Calculated properties

We ran PET-OMAD-S (machine-learned potential) on ScGa3N4 (Pm-3m) and found that its energy of mixing from ScN and GaN in the Fm-3m structure is 71.81 meV/atom.